With r2SCAN+rVV10, we obtain for monoclinic W3O4Cl8 (P2) a volume of 21.9 Å³ per atom.